Calculated properties

crystal, symmetry, case, method, remark, E_form [eV]
TiCo7, Fm-3m, "neutral Ti vacancy, 32-atom cell, Ti-rich", GAM, doubtful: it includes the strain energy of another functional's geometry, 2.51